Computed values

LAK predicts that BaVN3 in Cmcm (remark: doubtful: it includes the strain energy of another functional's geometry) has a formation enthalpy of -1.0 eV atom⁻¹.
r2SCAN meta-GGA predicts that ordered NiGa0.5Al0.5 in P6_3/mmc has a density of states within about 0.2 eV of the Fermi energy of 0.427 states/eV per atom.